Computed values

According to r2SCAN+D3(BJ), Te_{Se} in Cd2SSe (P-4m2, tetragonal) (1 of 8 replaced) has a substitution energy of 0.6 eV.
According to r²SCAN, Pt_{Rh} in InMgRh2 (Fm-3m, cubic) (1 of 16 replaced) has a substitution energy of -0.5 eV.
According to MACE-MPA-0 (machine-learned potential), Bi_{Si} in CaN2Si (I-42d, tetragonal) (1 of 16 replaced) has a substitution energy of 5.9 eV.
At the optPBE-vdW level, Si_{P} in LiMnO5P (P-1, triclinic) (1 of 4 replaced) (remark: doubtful: it includes the strain energy of another functional's geometry) shows a substitution energy of 0.3 eV.
At the optB88-vdW level, Si_{P} in monoclinic BaLiO4P (1 of 6 replaced) (remark: doubtful: it includes the strain energy of another functional's geometry) shows a substitution energy of 1.5 eV.
According to HSE, Bi_{As} in AsCaPPd2 (I4mm, tetragonal) (1 of 9 replaced) (remark: doubtful: it includes the strain energy of another functional's geometry) has a substitution energy of 1.1 eV.
At the PET-MAD-S 1.6 (machine-learned potential) level, B substituting for C (next to 3 Hf and 3 Ta) in V2HfTa2C5 (R3m) (1 in 20) shows a substitution energy of 0.7 eV.
At the GGA-PBEsol level, Ga_{Mg} in MgS4SeZn4 (Imm2, orthorhombic) (1 of 5 replaced) shows a substitution energy of 2.7 eV.
At the HSE level, S substituting for As (site 2 of 5) in Ga2Al4As5Sb (Cm) (1 in 15) (remark: doubtful: it includes the strain energy of another functional's geometry) shows a substitution energy of 0.7 eV.
According to HSE, Cr_{V} in MgO10P2V2 (C2/m, monoclinic) (1 of 6 replaced) has a substitution energy of 2.8 eV.
According to r²SCAN, Ba_{Cs} in AsCsPb (Cm, monoclinic) (1 of 12 replaced) has a substitution energy of -0.4 eV.
At the GGA-PBEsol level, Na_{Si} in Ni3Si (Pm-3m, cubic) (1 of 8 replaced) shows a substitution energy of 4.4 eV.
According to PET-MAD-S 1.6 (machine-learned potential), Sn_{Al} in AlCu4GaScTi (P4/mmm, tetragonal) (1 of 4 replaced) has a substitution energy of 0.8 eV.
At the GGA-PBEsol level, Nb substituting for Hf in YHfIr2 (P4/mmm) (1 in 8) shows a substitution energy of 1.4 eV.
At the LDA level, Sb_{Ge} (site 2 of 9) in Ge9Si5 (Cm, monoclinic) (1 of 27 replaced) (remark: doubtful: it includes the strain energy of another functional's geometry) shows a substitution energy of 1.0 eV.
At the r2SCAN+SOC level, Mo_{Hf} in HfNiRhZn (I-4m2, tetragonal) (1 of 8 replaced) shows a substitution energy of 2.1 eV.